Calculated properties

formula, space group, case, method, remark, result
gaseous BMe2(acac), -, name: (acetylacetonato)dimethylborane, ωB97M-V without VV10//ωB97X-D3(BJ), not checked against measurements, mean static electronic polarizability 16.3 Å³
amorphous In-Ga-Zn-O (In:Ga:Zn = 5:1:6), -, "O atom (bonded to 2 In and 1 Zn; 3.12 Å from the defect) at an O vacancy holding one H (charge -1; as H on metal; the missing O was bonded to 2 In and 1 Ga; nearest metals Ga at 1.6 Å, In at 1.7 Å, In at 2.4 Å, Zn at 3.3 Å and Zn at 3.7 Å)", r2SCAN meta-GGA, "such values missed their lab check; a learned potential made the glass; it may ionize in a larger cell; metals trap two of the electrons, and in HSE06 such forms are almost never as stable as charge +1", quadrupole coupling C_Q of ¹⁷O 6.02 MHz; field-gradient asymmetry η 0.52
Ir, Fm-3m, "free-standing 3.11 nm thick (111) film, 14 atomic layers, with 7.8 F atoms/nm² adsorbed in an ordered layer on the top face", PBEsol on rescaled r2SCAN geometries, -, density of states at the Fermi level (per atom of the conductor) 1.00 states/(eV atom)
Si₂CN₄, Aea2, rhodium-for-carbon substitution, DD-RSH-CAM, this charge state isn't settled, "distance from the Rh atom to its nearest neighbour, N (charge +2) 1.84 Å; displacement of the Rh atom from the lattice site (charge +2) 1.49 Å"
zincblende GaAs, -, "tin-for-gallium substitution next to a carbon-for-arsenic substitution, trigonal C_3v center, charge q = 0", PBEsol at r2SCAN's lattice, -, "mean distance from C to 3 Ga neighbours (for the defect's C, 64-site cell, one k-point) 2.053 Å"
monoclinic Ga₂O₃, -, "calcium-for-gallium substitution next to an aluminum-for-gallium substitution, charge -1, on the Ga site with 6 O at 1.94 to 2.07 Å, atom: O with 1 Ga at 1.80 Å, 1 Al at 1.82 Å and 1 Ca at 2.21 Å, 1.8 Å from the defect", PBEsol ΔSCF on r2SCAN geometries, such values missed their lab check, core-level O 1s binding-energy shift (relative to the same site in the perfect crystal) -1.06 eV; core-level O 1s binding-energy shift (relative to the mean over O's sites in the perfect crystal) -1.28 eV
a-HfO₂ on monolayer WS₂, -, O atom (bonded to 3 Hf at 2.04 to 2.23 Å; 4.4 Å from the defect's centre; 6.6 Å into the amorphous HfO2 from the interface) at an O vacancy (charge +2; 5.2 Å into the amorphous HfO2 from the interface) in a stack, PBEsol ΔSCF on HSE06+D3(BJ) geometries, atoms' shifts narrowly missed their lab check; one small model of the interface; includes a wider rearrangement of the stack, core-level O 1s binding-energy shift (relative to the same atom without the defect) 0.75 eV; initial-state part of the O 1s shift (relative to the same atom without the defect) 0.74 eV; final-state (screening) part of the O 1s shift (relative to the same atom without the defect) 0.01 eV
Ti(OiPr)4 adsorbed on bare Cu2O(111), -, "non-dissociative adsorption, θ = 0.81 nm⁻²", r2SCAN+rVV10, -, shortest bond from adsorbate Ti to surface O 1.98 Å; shortest bond from adsorbate O to surface Cu 1.88 Å; largest change in Ti-O bond length on adsorption 0.249 Å; largest change in C-O bond length on adsorption 0.043 Å
HCOOH* → HCO* + OH* over Mo(321) precovered with acetylacetonate at 1.8 nm⁻², -, "1.67 nm² cell, acac: acetylacetonate", rev-vdW-DF2, this method missed its lab check on clean surfaces' barriers; the layer has a lower arrangement that the search missed; any barrier to entering the layer is left out, energy of the transition state relative to the gas-phase reactant -1.49 eV
amorphous In-Ga-Zn-O (In:Ga:Zn = 1:4:1), -, "Zn atom (bonded to 4 O; 3.88 Å from the defect) at an O vacancy holding one H (charge +1; as H on metal; the missing O was bonded to 1 In and 2 Ga; nearest metals Ga at 2.1 Å, In at 2.5 Å, Ga at 2.6 Å, Ga at 3.2 Å and Ga at 3.4 Å)", LAK on r2SCAN geometries, such values missed their lab check; a learned potential made the glass, quadrupole coupling C_Q of ⁶⁷Zn 29.2 MHz
RhAl, Pm3̄m, "interstitial sulfur atom, in equilibrium with S₂ at 1 bar, compound phases excluded", RPBE on rescaled r2SCAN geometries, "not checked against measurements; the small cell strains the interstitial, raising its energy", log10 of the solubility in S atoms per host atom (100 °C) -68.4; log10 of the solubility in S atoms per host atom (400 °C) -39.9; log10 of the solubility in S atoms per host atom (800 °C) -26.6
CuAu-type InGaAs₂, -, "arsenic vacancy defect next to a tellurium-for-arsenic substitution, In and Ga in alternate (001) planes (the real alloy is mostly random), charge 0, atom: In with 1 Ga at 2.71 Å, 2 As at 2.80 to 2.82 Å, 1 In at 2.94 Å and 1 Te at 3.43 Å, part of the defect", r2SCAN meta-GGA, -, Bader charge of In (ground state) 0.43 e; change in the Bader charge of In (from the perfect crystal) -0.28 e
H-passivated Ge(001)-(2×1), -, "reaction GeH3SiH3(g) + H* → GeH3* + SiH4(g) (exchange with a surface group; the two bonds swap partners) at a surface Sn atom next to Ge, cell cross-section 2.56 nm² parallel to the surface", transition-state theory on rev-vdW-DF2//r2SCAN+rVV10, not checked against measurements, "log10 of the rate of crossing the barrier in s⁻¹ (from the gas at 1 Torr, per free site, 300 °C) -8.5; log10 of the rate of crossing the barrier in s⁻¹ (from the gas at 1 Torr, per free site, 400 °C) -6.9; log10 of the rate of crossing the barrier in s⁻¹ (from the gas at 1 Torr, per free site, 500 °C) -5.7; log10 of the rate constant of crossing the barrier in s⁻¹ (from the adsorbed state, 300 °C) 0.3; log10 of the rate constant of crossing the barrier in s⁻¹ (from the adsorbed state, 400 °C) 2.2; log10 of the rate constant of crossing the barrier in s⁻¹ (from the adsorbed state, 500 °C) 3.6"
monoclinic ZrO2, P21/c, "S on O's site, charge +1, spin 1/2, on the O site with 3 Zr at a mean 2.09 Å, about C1 symmetry, nucleus: O with 3 Zr at 2.07 to 2.17 Å, 3.03 Å from the atom with the most spin", r2SCAN on HSE06 geometries, this charge is never the stable one, quadrupole coupling eQVzz/h of ¹⁷O 1.42 MHz; net spin on the atom (in its Voronoi cell) 0.027 electrons
amorphous SiO₂ surface carrying 4.1 × 10¹⁴ OH/cm², -, "band of the bend of OH bonded to Si (mixed with the antisymmetric N-C stretch of CH3 bonded to N; rock of CH3 bonded to N; the higher in wavenumber of 2 such; 2 modes per cell) at the reacting site before the step O-H* + O-Hf(C5H5)(NMe2)2* → (O)2Hf(C5H5)(NMe2)* + HNMe2 (earlier: HfCp(NMe2)3 binds at O-H and loses NMe2 as HNMe2), cell covering 1.5 square nanometres", r2SCAN+rVV10, "not checked against measurements; one small patch, and a learned potential made the glass", "infrared intensity (per cell, field normal to the surface) 28 km/mol"
gaseous PdI2, -, name: palladium diiodide, binary-encounter-Bethe (BEB) theory on G0W0 levels//ωB97X-D3(BJ), not checked against measurements, peak total electron-impact ionization cross section 17.2 Å²; electron energy at the peak of the ionization cross section 63 eV